Simulation summary

r²SCAN + T-matrix and Boltzmann transport run on 3C-carborundum, manganese interstitial (Mnᵢ), charge state +2, 5 unpaired electrons, free-carrier scattering neglected (remark: this method missed its lab check on dopants that give free carriers; the defect's scattering is probably a little low; leaves out scattering by the defect's spin or reorientation; may not be converged in the phonon mesh) finished: threshold defect concentration (lowering the lattice thermal conductivity at 300 K by 10%) = 4e+18 cm⁻³, threshold defect concentration (lowering the lattice thermal conductivity at 300 K by 50%) = 6.9e+19 cm⁻³
HSE06 (partly with r²SCAN force constants) + T-matrix and Boltzmann transport run on ZB gallium monoarsenide, manganese interstitial (Mnᵢ), charge state +2, 5 unpaired electrons, free-carrier scattering neglected (remark: the same calculation in r2SCAN missed its lab check on dopants that give free carriers; the defect's scattering is probably a little low; leaves out scattering by the defect's spin or reorientation) finished: threshold defect concentration (lowering the lattice thermal conductivity at 300 K by 10%) = 1.9e+19 cm⁻³, threshold defect concentration (lowering the lattice thermal conductivity at 300 K by 50%) = 2.9e+20 cm⁻³